First-principles data

Compound & Symmetry & Functional & Result \\
\hline
monoclinic CdCaC$_2$O$_6$ & P2$_1$/c & r²SCAN & mean bond length at the Ca site for 6-fold coordination 2.361 angstrom; mean bond length at the Cd site for 6-fold coordination 2.323 angstrom \\
orthorhombic Mg$_3$CaF$_8$ & Immm & PBE & mean bond length at the Ca site for 6-fold coordination 2.227 angstrom \\